SrZn2N2 (P-3m1) was studied in Meep, on r2SCAN with the gap of HSE06, where its wire grid polarizer contrast ratio at 193 nm equals 31.3 dB and its 193 nm transmittance as a wire-grid polarizer equals 28 %.
Within r2SCAN meta-GGA, Ag1 O3 Pd1 (Cmmm) is found to have a formation energy from the elements of -0.4 eV/atom.